Calculated properties

Q: What does DFT-r2SCAN give for CaF2-type platinum dialuminide?
A: The a is 5.905 Å, the ρ_calc is 8.036 g/cm^3, the average nearest-neighbor distance is 2.557 Å and the average distance d_avg from Pt to the 8 nearest atoms is 2.557 Å.
As measured, PtAl2 (Fm-3m) has a = 5.92 Å (cF12) and a density of 7.963 g/cm³ (X-ray).

Task: estimate the DFT-r2SCAN result for rock-salt CaO (space group Fm-3m).
Answer: a 4.795 Å, ρ_calc 3.379 g/cm^3, average nearest-neighbor distance 2.397 Å and average distance d_avg from Ca to the 6 nearest atoms 2.397 Å
Experimentally, CaO (Fm-3m) has a = 4.81 Å (face-centred cubic) and a density of 3.346 g/cm³ (lime, from cell volume).

Task: estimate the DFT-r2SCAN result for rhombohedral AlCuF6 (space group #148).
Answer: a 4.801 Å, cell parameter along the c axis 12.78 Å, ρ_calc 3.993 g/cm^3 and average nearest-neighbor distance 1.818 Å

Q: What does DFT-r2SCAN give for tetragonal MgS3Zn2 (space group #119) (under an applied pressure of 1 GPa)?
A: The a is 3.851 Å, the cell parameter along the c axis is 16.39 Å, the ρ_calc is 3.434 g/cm^3, the average nearest-neighbor distance is 2.347 Å, the shortest S–neighbor distance in the first coordination shell is 2.332 Å and the distance from S to its farthest first-shell neighbor is 2.415 Å.

Task: estimate the DFT-r2SCAN result for tetragonal Ba2FHI2 (space group #115) (+0.8% [110] uniaxial strain).
Answer: a 4.730 Å, cell parameter along the c axis 7.851 Å, ρ_calc 5.186 g/cm^3, average nearest-neighbor distance 2.997 Å, shortest F–neighbor distance in the first coordination shell 2.709 Å and distance from F to its farthest first-shell neighbor 2.709 Å

Q: What does DFT-r2SCAN give for tetragonal Al2Ga3P5 (space group #119)?
A: The a is 3.865 Å, the cell parameter along the c axis is 27.30 Å, the ρ_calc is 3.405 g/cm^3 and the average nearest-neighbor distance is 2.365 Å.

Q: What does DFT-PBEsol give for α-Ti (space group P63/mmc) (-2.4% uniaxial strain along [1-100])?
A: The a is 2.856 Å, the cell parameter along the c axis is 4.618 Å, the ρ_calc is 4.795 g/cm^3, the average nearest-neighbor distance is 2.838 Å, the shortest Ti–neighbor distance in the first coordination shell is 2.838 Å and the distance from Ti to its farthest first-shell neighbor is 2.928 Å.
As measured, unstrained Ti (P63/mmc) has a density of 4.5 g/cm³ (wire). As measured, unstrained Ti (α, hcp, P63/mmc) has a = 2.95, c = 4.683 Å (commercially pure).

Task: estimate the DFT-r2SCAN result for tetragonal LaMo5 (space group #123).
Answer: a 3.180 Å, cell parameter along the c axis 10.76 Å, ρ_calc 9.439 g/cm^3, average nearest-neighbor distance 2.770 Å and average distance d_avg from La to the 14 nearest atoms 3.310 Å

Task: estimate the DFT-r2SCAN result for ferroelectric orthorhombic hafnium dioxide ((100) in-plane biaxial strain of -2%).
Answer: a 5.317 Å, cell length b 4.930 Å, cell parameter along the c axis 4.958 Å, ρ_calc 10.76 g/cm^3, average nearest-neighbor distance 2.042 Å and shortest Hf–neighbor distance in the first coordination shell 2.013 Å
In experiments on unstrained HfO2 (phase not stated), the density is 10.01 g/cm³.

Q: What does DFT-r2SCAN give for orthorhombic As2SeTeZr2 (space group #44)?
A: The a is 3.702 Å, the cell length b is 5.348 Å, the cell parameter along the c axis is 13.27 Å, the ρ_calc is 6.814 g/cm^3, the average nearest-neighbor distance is 2.749 Å and the average distance d_avg from As to the 6 nearest atoms is 2.790 Å.

Task: estimate the r²SCAN+D3(BJ) result for TaSe2 (space group P-6m2) (-1% biaxial strain in the (0001) plane).
Answer: a 3.413 Å, cell parameter along the c axis 25.76 Å, ρ_calc 8.659 g/cm^3, average nearest-neighbor distance 2.583 Å, shortest Se–neighbor distance in the first coordination shell 2.581 Å and distance from Se to its farthest first-shell neighbor 2.585 Å
In the lab, unstrained TaSe2 (4Ha, P-6m2) shows a = 3.436 Å and a density of 8.665 g/cm³.

Task: estimate the DFT-r2SCAN result for orthorhombic AgBaPdSr (space group #38) ((001) in-plane biaxial strain of -2%).
Answer: a 4.677 Å, cell length b 4.351 Å, cell parameter along the c axis 12.06 Å, ρ_calc 5.942 g/cm^3, average nearest-neighbor distance 3.076 Å and shortest Sr–neighbor distance in the first coordination shell 3.244 Å

Q: What does DFT-r2SCAN give for cristobalite-type NOP (space group #24)?
A: The a is 4.441 Å, the cell length b is 4.770 Å, the cell parameter along the c axis is 7.015 Å, the ρ_calc is 2.726 g/cm^3, the average nearest-neighbor distance is 1.569 Å and the shortest O–neighbor distance in the first coordination shell is 1.592 Å.

Task: estimate the DFT-r2SCAN result for tetragonal Mo2Si (space group #140).
Answer: a 5.933 Å, cell parameter along the c axis 4.918 Å, ρ_calc 8.440 g/cm^3 and average nearest-neighbor distance 2.521 Å

Task: estimate the DFT-HSE06 result for tetragonal Ba4Ge3O10 (space group #139) (+1.5% [110] uniaxial strain).
Answer: a 3.964 Å, cell parameter along the c axis 28.52 Å, ρ_calc 6.875 g/cm^3, average nearest-neighbor distance 2.119 Å, shortest O–neighbor distance in the first coordination shell 1.856 Å and distance from O to its farthest first-shell neighbor 1.982 Å

Q: What does DFT-PBEsol give for SnGeSi6 (space group R3)?
A: The a is 9.716 Å, the cell parameter along the c axis is 5.784 Å, the ρ_calc is 3.791 g/cm^3 and the average nearest-neighbor distance is 2.386 Å.